DFT results

compound; space group; system; functional; result
K₂CoSe₂ (potassium cobalt selenide); #72; AFM, alternating (010) planes; DFT (PBEsol); "density of states N(E) averaged over approximately E_F ± 0.4 eV 0.629 states/eV per atom; max. atomic spin moment m_s 2.123 μB; ΔE vs. the FM-initialized calculation -8.92 meV per Co atom"
CuZnPb₂O₆ (copper zinc lead oxide); #146; -; PBE+U; spin polarization near E_F -87.67 %
Ti₂Mo₂VN₅ (titanium molybdenum vanadium nitride); #107; -; DFT (PBEsol); V/N 9.4 Å³ per atom
ScTaN₂F₂; #115; -; SevenNet-0 (machine-learned potential); enthalpy of formation -2.21 eV atom⁻¹
PbSiPAs; #160; -; rev-vdW-DF2; enthalpy of formation 0.06 eV atom⁻¹
TaNb4C5; C2/m; -; optB88-vdW; density of states N(E) averaged over approximately E_F ± 0.2 eV 0.359 states/eV per atom
Sr2HfPbO6; P4/m; -; PBE+U; computed E_g^dir 1.430 eV
Au₃InSb (gold indium antimonide); #10; +3% [001] uniaxial strain; DFT (PBEsol); "unit-cell parameter a 5.879 angstrom; b-axis lattice constant 4.668 angstrom; c-axis length 7.882 angstrom; calculated density 12.71 g/cm^3; mean nearest-neighbour distance 2.765 angstrom; shortest In–neighbor distance in the first coordination shell 2.724 angstrom"
SnHfSi₂O₈; #44; (001) biaxial strain, ε = +0.8%; DFT (PBEsol); m_e* 0.33 m0
Cs₂AgSbCl₆; #123; P4/mmm site ordering, fraction of unlike pairs = 33%; PET-MAD-S 1.6+D3(BJ) (machine-learned potential); energy difference ΔE with respect to the Fm3̄m ordered configuration 45.56 meV/atom
Cr₄NbN₅ (chromium niobium nitride); #71; at the lattice parameters of Ti₄NbN₅; DFT (PBE); total magnetic moment per atom 1.04 μB per atom
Mo₃WS₈ (molybdenum tungsten sulfide); #187; -; PBE+D3(BJ); "calculated density 5.824 g/cm^3; mean nearest-neighbour distance 2.401 angstrom; unit-cell parameter a 3.149 angstrom; c-axis length 24.17 angstrom; average distance from the W site to its 6 nearest neighbors 2.407 angstrom"
SnGe (tin germanide); #216; at a pressure of 6 GPa; DFT (PBEsol); "calculated density 6.109 g/cm^3; mean nearest-neighbour distance 2.566 angstrom; shortest interatomic distance involving Sn 2.566 angstrom"
Be₂YN₂Cl; #187; (0001) biaxial strain, ε = +1.6%; GW (G0W0 from PBE); computed band gap 2.62 eV
Ga₂AlN₃ (gallium aluminum nitride); #156; P3m1 site ordering, fraction of unlike pairs = 17%; DFT (PBEsol); energy relative to the P3m1 ordering with 33% unlike pairs -1.011 meV/atom
WRuIr₂O₈ (tungsten ruthenium iridium oxide); #47; (001) biaxial strain, ε = -3%; DFT (PBE); "distance from ruthenium to the furthest atom in its first coordination sphere 2.004 angstrom; relative change in the (001) interplanar spacing 1.679 %"